Relaxed structures from a DFT study of interstitial V at the perfect screw dislocation in Si (Fd-3m)

They can include metastable forms and reference structures, such as a clean host or a free molecule. Learned potentials proposed many of the starting structures, and made any amorphous part.

The defect in the dipole's cell (Si576V, charge -1, net moment 4.8 μB), relaxed in r2SCAN:
577
Lattice="20.3435 -18.8596 1.9249 19.8426 18.8596 -1.9245 0 0 15.3992" pbc="T T T"
Si 28.893 9.819 -0.968
Si 13.292 8.962 -0.652
Si 26.66 9.079 -0.75
Si 24.427 5.967 -0.582
Si 13.283 6.606 -0.607
Si 22.2 9.848 -0.551
Si 24.417 13.012 -0.582
Si 17.766 5.878 -0.464
Si 19.983 6.688 -0.47
Si 19.979 9.044 -0.496
Si 15.511 9.771 -0.531
Si 15.511 12.129 -0.486
Si 22.194 12.206 -0.487
Si 17.729 12.936 -0.428
Si 17.788 3.524 -0.342
Si 17.712 15.292 -0.295
Si 19.92 16.11 -0.286
Si 39.055 0.391 0.021
Si 19.85 18.461 -0.037
Si 5.593 0.447 0.083
Si 28.745 0.539 0.224
Si 13.498 -2.81 0.343
Si 26.531 -2.524 0.447
Si 5.481 2.791 0.364
Si 34.52 3.474 0.39
Si 32.301 2.652 0.507
Si 11.314 -3.698 0.635
Si 7.714 3.509 0.617
Si 11.305 -6.017 0.709
Si 7.711 5.883 0.718
Si 30.021 6.678 0.834
Si 30.024 9.036 0.911
Si 29.127 -8.981 1.011
Si 9.055 -6.682 1.034
Si 29.116 -6.584 1.023
Si 9.94 8.991 1.016
Si 27.77 6.014 1.145
Si 9.933 6.633 1.072
Si 27.756 3.697 1.205
Si 12.171 9.752 1.234
Si 25.549 9.853 1.225
Si 31.361 -5.897 1.272
Si 25.547 12.216 1.294
Si 31.278 -3.532 1.409
Si 6.764 -2.66 1.372
Si 12.202 2.677 1.355
Si 25.527 2.912 1.433
Si 14.413 5.842 1.359
Si 16.635 6.646 1.44
Si 23.322 6.721 1.374
Si 16.633 9.002 1.406
Si 23.32 9.075 1.358
Si 18.852 9.809 1.433
Si 14.396 12.912 1.434
Si 4.548 -3.484 1.498
Si 14.423 3.485 1.49
Si 21.102 5.917 1.461
Si 18.846 12.164 1.487
Si 21.062 12.971 1.464
Si 33.533 -2.797 1.609
Si 10.276 -0.548 1.598
Si 18.909 2.744 1.615
Si 21.118 3.563 1.573
Si 21.033 15.325 1.61
Si 25.409 0.598 1.686
Si 33.458 -0.45 1.845
Si 23.286 -0.338 1.829
Si 16.766 -0.426 1.932
Si 2.195 0.422 1.911
Si 12.397 0.352 1.874
Si 18.969 0.393 1.866
Si 35.689 0.363 1.93
Si 6.67 -0.336 2.03
Si 21.156 -3.536 2.127
Si 23.316 -2.697 2.095
Si 19.152 -16.116 2.187
Si 21.364 -15.298 2.207
Si 16.822 -2.779 2.161
Si 21.345 -12.942 2.335
Si 19.075 -6.699 2.324
Si 21.287 -5.884 2.33
Si 14.612 -3.585 2.276
Si 35.649 2.708 2.27
Si 4.354 3.577 2.29
Si 16.877 -12.217 2.372
Si 23.564 -12.138 2.415
Si 16.868 -9.859 2.419
Si 23.57 -9.778 2.444
Si 19.089 -9.054 2.377
Si 14.629 -5.939 2.41
Si 14.654 -13.022 2.461
Si 25.816 -6.612 2.545
Si 10.149 -2.771 2.505
Si 31.163 3.485 2.546
Si 12.415 -9.084 2.616
Si 25.795 -8.975 2.596
Si 12.415 -6.736 2.622
Si 28.824 0.543 2.74
Si 8.81 2.868 2.663
Si 31.156 5.85 2.686
Si 26.614 -2.534 2.864
Si 8.704 0.561 2.933
Si 28.896 9.832 2.89
Si 7.935 -5.864 3.026
Si 28.054 -5.903 3.023
Si 28.919 2.851 3.034
Si 7.942 -3.496 3.149
Si 11.064 5.838 3.07
Si 26.667 6.72 3.132
Si 26.666 9.077 3.129
Si 32.526 -6.755 3.177
Si 11.061 3.475 3.193
Si 13.289 6.626 3.249
Si 13.289 8.986 3.203
Si 24.436 5.958 3.301
Si 15.513 9.778 3.32
Si 22.194 9.844 3.302
Si 24.411 13.002 3.259
Si 26.705 -0.241 3.442
Si 24.444 3.61 3.397
Si 17.757 5.873 3.385
Si 19.976 6.684 3.382
Si 19.973 9.039 3.355
Si 15.513 12.134 3.366
Si 22.189 12.2 3.362
Si 17.728 12.944 3.424
Si 34.736 -3.591 3.487
Si 30.389 -2.812 3.505
Si 3.397 -2.714 3.48
Si 15.559 2.701 3.47
Si 22.236 2.793 3.517
Si 17.775 3.517 3.507
Si 36.943 -2.779 3.568
Si 17.705 15.3 3.561
Si 19.913 16.113 3.57
Si 3.238 -0.374 3.825
Si 20.082 -0.391 3.816
Si 36.876 -0.426 3.799
Si 15.595 0.358 3.812
Si 22.264 0.444 3.76
Si 39.082 0.392 3.843
Si 19.831 18.463 3.838
Si 28.274 -3.698 3.947
Si 24.633 -3.476 3.922
Si 13.371 -0.457 3.921
Si 5.402 0.441 3.901
Si 32.486 0.357 3.893
Si 22.488 -16.089 4.105
Si 18.025 -15.339 4.143
Si 17.938 -3.562 4.109
Si 20.146 -2.742 4.067
Si 17.969 -5.917 4.244
Si 13.483 -2.801 4.196
Si 30.365 -0.544 4.196
Si 5.465 2.798 4.216
Si 18.004 -12.982 4.277
Si 24.683 -12.931 4.341
Si 20.224 -12.172 4.268
Si 20.221 -9.813 4.303
Si 22.445 -9.005 4.347
Si 15.752 -6.721 4.323
Si 22.439 -6.643 4.283
Si 34.52 3.494 4.255
Si 13.54 -12.236 4.431
Si 15.756 -9.077 4.36
Si 24.661 -5.82 4.378
Si 32.3 2.685 4.393
Si 26.907 -12.16 4.523
Si 13.538 -9.883 4.495
Si 26.923 -9.809 4.541
Si 11.264 -5.898 4.547
Si 11.252 -3.523 4.451
Si 7.652 3.679 4.506
Si 7.672 5.996 4.588
Si 30.025 6.65 4.676
Si 30.021 9.014 4.754
Si 29.185 -9.174 4.86
Si 29.221 -6.86 4.866
Si 9.049 -6.665 4.894
Si 9.936 6.614 4.947
Si 9.965 8.955 4.914
Si 27.81 5.876 5.004
Si 31.446 -6.056 5.116
Si 27.84 3.497 5.08
Si 12.184 9.743 5.124
Si 25.534 9.874 5.074
Si 25.531 12.227 5.148
Si 6.769 -2.692 5.192
Si 12.208 2.649 5.235
Si 14.41 5.831 5.21
Si 23.313 6.721 5.231
Si 23.313 9.076 5.213
Si 31.608 -3.733 5.262
Si 4.55 -3.501 5.336
Si 25.613 2.765 5.276
Si 14.428 3.469 5.345
Si 21.096 5.916 5.312
Si 16.632 6.642 5.292
Si 16.632 9 5.257
Si 18.852 9.81 5.284
Si 18.849 12.167 5.337
Si 14.413 12.902 5.304
Si 21.067 12.978 5.314
Si 21.111 3.562 5.426
Si 33.732 -2.81 5.471
V 26.384 -2.11 5.481
Si 25.652 0.414 5.549
Si 8.682 0.534 5.455
Si 18.9 2.744 5.461
Si 21.041 15.334 5.459
Si 6.564 -0.37 5.735
Si 16.767 -0.43 5.737
Si 33.676 -0.447 5.721
Si 23.427 -0.346 5.683
Si 18.955 0.392 5.694
Si 2.194 0.421 5.81
Si 35.837 0.373 5.785
Si 23.629 -2.684 5.948
Si 12.29 0.323 5.867
Si 19.162 -16.118 6.03
Si 21.369 -3.524 5.977
Si 16.814 -2.78 6.005
Si 21.373 -15.307 6.051
Si 14.605 -3.59 6.123
Si 35.679 2.712 6.113
Si 4.351 3.579 6.146
Si 21.35 -12.951 6.182
Si 16.884 -12.203 6.225
Si 19.103 -9.039 6.227
Si 19.098 -6.681 6.177
Si 21.324 -5.876 6.183
Si 14.662 -13.008 6.322
Si 23.569 -12.15 6.261
Si 16.881 -9.846 6.27
Si 23.567 -9.794 6.287
Si 14.627 -5.944 6.251
Si 12.407 -9.087 6.438
Si 25.796 -9.015 6.429
Si 12.405 -6.729 6.424
Si 25.806 -6.65 6.362
Si 28.27 -3.747 6.439
Si 8.816 2.752 6.374
Si 31.13 3.476 6.431
Si 10.153 -2.881 6.495
Si 31.137 5.847 6.546
Si 28.08 -6.051 6.711
Si 30.382 -0.611 6.708
Si 28.891 9.812 6.732
Si 10.258 -0.576 6.777
Si 7.916 -5.86 6.885
Si 11.05 5.82 6.935
Si 26.658 6.714 6.929
Si 26.658 9.066 6.948
Si 7.907 -3.495 7.028
Si 28.92 2.736 7.041
Si 11.028 3.458 7.029
Si 32.543 -6.765 7.086
Si 30.394 -2.921 7.063
Si 24.447 5.903 7.119
Si 13.285 6.595 7.103
Si 13.3 8.949 7.063
Si 24.413 13.014 7.12
Si 24.468 3.534 7.215
Si 17.762 5.881 7.238
Si 19.979 6.69 7.234
Si 19.975 9.046 7.208
Si 15.516 9.766 7.178
Si 22.195 9.854 7.154
Si 15.52 12.122 7.229
Si 22.19 12.211 7.217
Si 3.415 -2.714 7.325
Si 15.573 2.71 7.327
Si 22.242 2.764 7.35
Si 17.734 12.936 7.28
Si 34.785 -3.605 7.391
Si 17.783 3.527 7.36
Si 17.726 15.29 7.432
Si 19.928 16.112 7.428
Si 36.97 -2.779 7.457
Si 20.068 -0.403 7.641
Si 26.704 -0.439 7.584
Si 32.41 0.315 7.597
Si 22.268 0.413 7.579
Si 3.367 -0.37 7.684
Si 13.556 -0.448 7.738
Si 36.88 -0.427 7.701
Si 15.72 0.367 7.65
Si 39.066 0.395 7.719
Si 19.851 18.464 7.667
Si 5.59 0.448 7.783
Si 17.969 -3.56 7.928
Si 20.199 -2.753 7.872
Si 22.483 -16.085 7.966
Si 18.043 -15.328 7.989
Si 24.7 -3.517 7.988
Si 13.487 -2.808 8.042
Si 28.786 0.515 7.97
Si 18.014 -12.976 8.124
Si 20.231 -12.17 8.114
Si 22.448 -6.658 8.134
Si 17.968 -5.914 8.089
Si 5.478 2.792 8.065
Si 34.527 3.474 8.093
Si 24.685 -12.926 8.201
Si 20.226 -9.815 8.151
Si 15.753 -9.076 8.209
Si 22.449 -9.014 8.196
Si 15.747 -6.719 8.171
Si 24.676 -5.867 8.236
Si 26.937 -2.766 8.159
Si 32.31 2.646 8.215
Si 13.525 -12.227 8.284
Si 13.524 -9.863 8.342
Si 11.306 -3.7 8.334
Si 7.711 3.511 8.319
Si 26.901 -12.134 8.42
Si 26.913 -9.784 8.417
Si 11.302 -6.019 8.409
Si 7.708 5.885 8.423
Si 30.016 6.665 8.533
Si 30.021 9.026 8.609
Si 29.167 -9.107 8.705
Si 29.192 -6.764 8.692
Si 9.052 -6.688 8.733
Si 27.765 5.989 8.841
Si 9.928 6.63 8.8
Si 9.936 8.989 8.758
Si 27.755 3.666 8.902
Si 12.171 9.745 8.945
Si 25.549 9.847 8.92
Si 31.396 -5.939 8.964
Si 23.323 9.059 9.048
Si 25.546 12.212 8.991
Si 31.424 -3.565 9.096
Si 6.758 -2.658 9.073
Si 12.198 2.679 9.066
Si 25.576 2.753 9.144
Si 14.412 5.841 9.069
Si 16.633 6.646 9.145
Si 23.328 6.699 9.056
Si 16.632 9.002 9.115
Si 18.851 9.811 9.138
Si 14.392 12.907 9.144
Si 4.542 -3.483 9.2
Si 14.42 3.485 9.194
Si 21.105 5.905 9.155
Si 18.845 12.166 9.196
Si 21.06 12.977 9.169
Si 33.633 -2.81 9.301
Si 10.272 -0.547 9.296
Si 18.911 2.737 9.306
Si 21.124 3.549 9.264
Si 21.034 15.329 9.323
Si 25.507 0.377 9.42
Si 33.489 -0.463 9.544
Si 23.329 -0.39 9.544
Si 16.765 -0.43 9.627
Si 2.197 0.425 9.613
Si 12.392 0.354 9.578
Si 18.968 0.386 9.558
Si 35.708 0.363 9.63
Si 6.667 -0.334 9.731
Si 21.294 -3.54 9.844
Si 16.825 -2.783 9.834
Si 19.157 -16.113 9.886
Si 21.367 -15.297 9.907
Si 23.516 -2.729 9.851
Si 21.345 -12.943 10.035
Si 19.09 -6.695 10.022
Si 21.311 -5.891 10.029
Si 14.612 -3.588 9.96
Si 35.656 2.707 9.971
Si 4.356 3.584 9.992
Si 16.88 -12.215 10.072
Si 23.564 -12.141 10.113
Si 16.875 -9.856 10.118
Si 23.566 -9.784 10.143
Si 19.097 -9.051 10.075
Si 14.628 -5.941 10.105
Si 14.658 -13.022 10.161
Si 25.798 -6.63 10.225
Si 10.142 -2.771 10.201
Si 12.412 -9.089 10.314
Si 25.788 -8.984 10.293
Si 12.413 -6.74 10.32
Si 28.076 -3.531 10.308
Si 31.152 3.478 10.25
Si 8.809 2.871 10.365
Si 31.15 5.844 10.386
Si 28.038 -5.891 10.5
Si 28.792 0.542 10.49
Si 8.702 0.564 10.633
Si 28.893 9.828 10.586
Si 7.933 -5.866 10.724
Si 7.938 -3.497 10.847
Si 28.902 2.853 10.752
Si 11.057 5.85 10.791
Si 26.663 6.713 10.823
Si 26.664 9.071 10.823
Si 32.524 -6.764 10.889
Si 11.057 3.482 10.906
Si 13.282 8.992 10.916
Si 30.265 -2.8 11
Si 24.439 5.929 10.974
Si 13.286 6.631 10.957
Si 15.508 9.781 11.028
Si 22.197 9.841 10.99
Si 24.414 13.001 10.956
Si 24.449 3.573 11.059
Si 17.76 5.869 11.082
Si 19.978 6.68 11.074
Si 19.977 9.036 11.052
Si 15.501 12.138 11.079
Si 22.193 12.198 11.057
Si 17.719 12.945 11.132
Si 34.723 -3.598 11.224
Si 3.398 -2.711 11.188
Si 15.559 2.698 11.166
Si 22.236 2.772 11.204
Si 17.776 3.513 11.199
Si 36.932 -2.783 11.293
Si 26.744 -0.362 11.335
Si 17.689 15.301 11.281
Si 19.902 16.114 11.282
Si 22.268 0.422 11.45
Si 3.239 -0.37 11.528
Si 20.08 -0.399 11.504
Si 36.876 -0.429 11.507
Si 15.59 0.355 11.505
Si 39.081 0.391 11.548
Si 19.829 18.464 11.544
Si 13.368 -0.461 11.617
Si 32.493 0.35 11.578
Si 5.403 0.447 11.603
Si 20.125 -2.753 11.716
Si 22.491 -16.085 11.807
Si 18.03 -15.339 11.844
Si 17.923 -3.57 11.774
Si 30.372 -0.562 11.844
Si 17.968 -5.922 11.937
Si 24.632 -3.489 11.862
Si 13.478 -2.805 11.881
Si 5.467 2.805 11.918
Si 18.005 -12.983 11.977
Si 24.684 -12.922 12.044
Si 20.224 -12.174 11.969
Si 20.219 -9.817 12.005
Si 15.75 -6.725 12.019
Si 22.437 -6.654 11.988
Si 34.515 3.488 11.954
Si 13.536 -12.241 12.13
Si 15.754 -9.081 12.057
Si 22.442 -9.012 12.051
Si 24.66 -5.847 12.095
Si 11.248 -3.525 12.143
Si 26.849 -2.665 12.068
Si 32.294 2.678 12.089
Si 26.907 -12.144 12.225
Si 13.535 -9.887 12.193
Si 26.911 -9.789 12.245
Si 11.261 -5.899 12.243
Si 7.654 3.689 12.206
Si 7.669 6.009 12.287
Si 30.02 6.655 12.374
Si 29.136 -9.037 12.539
Si 29.139 -6.672 12.518
Si 30.019 9.017 12.452
Si 9.048 -6.668 12.59
Si 9.914 6.686 12.641
Si 9.917 9.057 12.604
Si 27.803 5.89 12.704
Si 31.4 -6.026 12.794
Si 27.803 3.518 12.784
Si 12.159 9.779 12.818
Si 25.536 9.873 12.769
Si 25.534 12.226 12.845
Si 31.384 -3.708 12.902
Si 6.774 -2.692 12.891
Si 12.213 2.643 12.933
Si 14.413 5.83 12.91
Si 23.311 6.723 12.903
Si 23.315 9.076 12.897
Si 4.556 -3.501 13.037
Si 25.556 2.827 12.993
Si 14.432 3.467 13.044
Si 21.096 5.915 13.004
Si 16.636 6.639 12.99
Si 16.635 8.998 12.956
Si 18.856 9.808 12.981
Si 18.851 12.165 13.035
Si 14.376 12.919 13.002
Si 21.07 12.974 13.011
Si 33.578 -2.814 13.144
Si 21.107 3.561 13.109
Si 8.685 0.536 13.153
Si 25.627 0.495 13.226
Si 18.897 2.743 13.152
Si 21.048 15.331 13.156
Si 33.652 -0.453 13.421
Si 6.567 -0.369 13.434
Si 16.759 -0.432 13.427
Si 23.415 -0.355 13.379
Si 18.945 0.391 13.378
Si 2.193 0.423 13.513
Si 35.82 0.362 13.486
Si 12.293 0.319 13.568
Si 19.162 -16.119 13.732
Si 21.207 -3.533 13.673
Si 16.795 -2.783 13.678
Si 23.393 -2.706 13.655
Si 21.373 -15.306 13.753
Si 14.593 -3.594 13.807
Si 35.67 2.704 13.812
Si 4.353 3.584 13.848
Si 21.349 -12.95 13.884
Si 16.879 -12.209 13.925
Si 19.093 -9.048 13.928
Si 19.084 -6.694 13.877
Si 14.624 -5.947 13.946
Si 21.302 -5.884 13.883
Si 14.657 -13.014 14.021
Si 23.568 -12.146 13.965
Si 16.872 -9.853 13.97
Si 23.562 -9.789 13.995
Si 12.405 -9.087 14.136
Si 25.789 -9.006 14.143
Si 12.403 -6.73 14.121
Si 25.779 -6.643 14.077
Si 8.818 2.755 14.069
Si 31.121 3.484 14.124
Si 27.947 -3.471 14.241
Si 10.159 -2.88 14.195
Si 31.134 5.853 14.243
Si 27.989 -5.839 14.378
Si 30.35 -0.581 14.363
Si 10.26 -0.575 14.477
Si 7.919 -5.86 14.583
Si 11.047 5.834 14.607
Si 26.656 6.732 14.631
Si 7.914 -3.496 14.726
Si 30.206 -2.873 14.743
Si 28.904 2.764 14.731
Si 11.03 3.469 14.713
Si 32.497 -6.726 14.779
Si 24.419 3.627 14.903
Si 3.42 -2.715 15.023
Si 15.578 2.706 15.026
Si 22.219 2.791 15.047
Si 34.677 -3.587 15.076
Si 36.899 -2.78 15.151
Si 20.043 -0.39 15.331
Si 26.57 -0.243 15.264
Si 32.38 0.323 15.286
Si 15.725 0.364 15.349
Si 22.242 0.439 15.255
Si 13.561 -0.453 15.436
Si 3.369 -0.371 15.384
Si 36.864 -0.428 15.403
Si 17.893 -3.563 15.625
Si 24.434 -3.496 15.626
Si 20.084 -2.744 15.564
Si 22.485 -16.083 15.668
Si 18.036 -15.334 15.688
Si 18.009 -12.981 15.825
Si 20.226 -12.173 15.815
Si 22.433 -6.655 15.843
Si 17.953 -5.917 15.788
Si 24.687 -12.919 15.903
Si 20.218 -9.818 15.854
Si 15.746 -9.079 15.909
Si 22.438 -9.012 15.902
Si 15.737 -6.723 15.871
Si 24.653 -5.839 15.947
Si 13.522 -12.227 15.983
Si 13.52 -9.863 16.042
Si 26.905 -12.123 16.122
Si 26.912 -9.77 16.119
